Calculated properties

* Cu3Au(111) bonded to ZnF2(110): r²SCAN+rVV10 with HSE06 band edges n-type Schottky barrier height 1.43 eV
* rutile IrO2(110)/cubic NaBr(100) stack: r²SCAN+rVV10 with HSE06 band edges (remark: this method failed a lab check: a barrier's change between two metals on one substrate) n-type Schottky barrier height 2.99 eV, p-type Schottky barrier height 2.35 eV
* IrSi contact to Si(110), with segregated Sb: r²SCAN with HSE06 band edges (remark: this method failed its lab check) n-type Schottky barrier height 0.41 eV, p-type Schottky barrier height 0.71 eV
* arsenene monolayer supported on WSi2(110): r²SCAN+rVV10 with HSE06 band edges (remark: this method failed a lab check: a barrier's change between two contacts, against spectra) n-type Schottky barrier height 0.761 eV, p-type Schottky barrier height 1.344 eV
* Pm-3m ScRh3(110) on Pnma Sn2S3(101): r²SCAN+rVV10 with HSE06 band edges (remark: this method failed a lab check: a barrier's change between two metals on one substrate) n-type Schottky barrier height 0.54 eV, p-type Schottky barrier height 0.68 eV
* LaPd5 contact to GaSb(110): r²SCAN with HSE06 band edges (remark: this method failed its lab check) n-type Schottky barrier height 0.41 eV, p-type Schottky barrier height 0.13 eV
* rock-salt TbAs(100)/monoclinic ZrS3(001) stack: r²SCAN+rVV10 with HSE06 band edges (remark: this method failed a lab check: a barrier's change between two metals on one substrate; 4f levels left out) n-type Schottky barrier height 0.10 eV, p-type Schottky barrier height 1.87 eV
* hexagonal SrAg5(0001)/hexagonal Na3As(0001) stack: r²SCAN+rVV10 with HSE06 band edges (remark: this method failed a lab check: a barrier's change between two metals on one substrate) n-type Schottky barrier height 0.06 eV, p-type Schottky barrier height 0.66 eV